Task: estimate the GGA-PBE result for hexagonal Cs1 Se4 Ta2 (space group No. 187).
Answer: density 6.86 g/cm³, cohesive energy 4.92 eV/atom and states at Fermi level 0.37 per eV per atom

Q: What does VASP (RPBE) give for Pt/Ir(111) at 300 °C and 10000 Pa (remark: counted from water less hydrogen)?
A: The energy of adsorbed O is 1.87 eV.

Task: estimate the a fit to the RPA's screening (on r²SCAN's bands) result for cubic Cl4 Cs3 Tl1 (space group No. 229).
Answer: inverse range of the screening 1.24 Å⁻¹

Task: estimate the r²SCAN result for Cs2NiCuAs2 (space group Pmc21) (remark: the magnetic order is undecided).
Answer: net moment 0.00 μB per atom

Q: What does TASK give for orthorhombic potassium tetraoxotechnetate(VII) (space group No. 62)?
A: The computed excess of the least direct gap over the band gap in TASK is 0.00 eV.

Task: estimate the drift-diffusion with capture rates from HSE06-corrected PBE levels and PBE couplings result for Te–Al in 4 µm of silicon, doped to 6e14 cm⁻³.
Answer: log10 of the dark current -21.5 A/cm²

Q: What does r²SCAN give for MgSnO3 (space group Pnma)?
A: The net moment is 0.00 μB per atom.

Task: estimate the r²SCAN result for CaAlSiN3 (space group Cc).
Answer: computed least direct gap 3.84 eV
When CaAlSiN3 (Cmc21) is measured, the optical gap is 5.3 eV (powder, absorption edge, approximate, diffuse reflection).